Simulation summary

| formula | case | functional | remark | result |
|---|---|---|---|---|
| Ca-doped rock-salt BaO (1 Ca replacing Ba in 16 formula units) | sp. gr. R3m, zero applied stress | r2SCAN+rVV10 | not checked against measurements | effective co-ordination number of calcium 5.4; greatest distance of any Ca atom from its ideal site 0.11 angstrom; greatest distance of any O atom from its ideal site 0.24 angstrom |
| GaN | beryllium-vacancy pair (Be_Ga–v_Ga), charge -2, spin 1, about C1 symmetry, nucleus: Ga with 4 N at 1.92 to 1.96 Å, 5.23 Å from the atom with the most spin | PBEsol on HSE06 geometries | the isotropic part lacks core polarization | isotropic hf interaction constant a of ⁶⁹Ga -38.7 MHz; Ga-69 dipolar hyperfine constant A_dip (A∥ = A_iso + 2A_dip) 0.63 MHz |
| a-In-Zn-O (cation ratio In:Zn = 1:2) | In atom (bonded to 4 O and 1 H; to 5 O without the defect; 1.90 Å from the defect) at an O vacancy with one H 4.2 Å away (charge -1; as H on metal; the missing O was bonded to 2 In and 2 Zn; the metals nearest to the vacant site are In at 1.6 Å, Zn at 2.0 Å, Zn at 2.5 Å, In at 3.1 Å and Zn at 3.3 Å) | r²SCAN | not checked against measurements; a learned potential made the glass; it may ionize in a larger cell; metals trap two of the electrons, and in HSE06 such forms are almost never as stable as charge +1; without the cell's charged background, about 0.2 eV higher per unit of positive charge; with the core hole its sign may differ | initial-state In 1s core-level shift (CLS) from the mean In binding energy in the defect-free film 0.08 eV; initial-state In 1s core-level binding energy shift relative to the same atom in the defect-free structure -0.06 eV |
| 4H-SiC (P63mc) with Mn on 6.25% of the C sites (3.0×10²¹ cm⁻³) | periodic array of neutral dopants, site beside 4 Si (hexagonal), at the undoped r2SCAN lattice, site symmetry m, no spin-orbit coupling | r²SCAN | not checked against measurements; another form is close in energy, and other methods may prefer it; one dopant per cell can't show mixed charge states | host-band free-carrier density normalised to the dopant density 0.00 |
| reaction Si(OSiH3)2(OH)-OH + HF + HCl (aq, Si-O cleavage, SiO2 cluster model) | extra explicit H2O: 3, etchant: 1 mol/L, preassociated, mechanism: associative | ωB97M-V/C-PCM//B3LYP-D4 | this method missed its lab check | ΔG‡(25 °C, largest rise from reactants or any earlier minimum) 61.1 kJ mol⁻¹; base-10 logarithm of the per-bond Eyring rate in s⁻¹ at 25 °C and a pre-associated etchant concentration of 1 mol L⁻¹ 2.1 |
| reaction Ni(tmeda)Cl2(g) + 4/7 N2O(g) → Ni(s) + 6/7 tmeda(g) + 2/7 HCN(g) + 4/7 CO(g) + 4/7 N2(g) + 2 HCl(g) | tmeda: tetramethylethylenediamine | optB88-vdW//rev-vdW-DF2 | this method missed its lab check, putting depositions too far uphill | reaction energy from total electronic energies 0.84 eV; thermodynamic driving force as ΔG of reaction at 200 °C, each gas at 1 bar -1.62 eV; thermodynamic driving force as ΔG of reaction at 300 °C, each gas at 1 bar -2.05 eV; thermodynamic driving force as ΔG of reaction at 400 °C, each gas at 1 bar -2.48 eV |
| GaAs | silicon-vacancy pair (Si_As–v_As), total spin moment of 0 μB in the +2 charge state and 1 μB in the +1 charge state | DD-r2SCAN | one charge is never the lowest (negative U); such values missed their lab check | relaxation energy in charge state +2, from the equilibrium geometry of charge state +1 0.54 eV; Huang–Rhys factor S for relaxation in charge state +2 from the geometry of charge state +1 41; ħω_eff, charge state q = +2, along the +2/+1 configuration coordinate 13 meV; relaxation energy in charge state +1, from the equilibrium geometry of charge state +2 0.36 eV; Huang–Rhys factor S for relaxation in charge state +1 from the geometry of charge state +2 29; ħω_eff, charge state q = +1, along the +2/+1 configuration coordinate 12 meV |
| CoSi2(111) (bare, Si-Co-Si termination) | surface Co atom (bonded to 6 Si, and to O and W of the adsorbate; 0.5 Å below the adsorbate-free surface's top heavy atom) beside reacted WOCl4 (split into Cl2OW (on Co and Si), Cl (on Si) and Cl (on Co and Si)), 0.91 nm⁻² coverage | PBEsol ΔSCF on r2SCAN+rVV10 geometries | its lab check passed, but had no case like this; other products may be lower | E_B(Co 2p3/2) − E_B(substrate Co 2p3/2) -0.20 eV |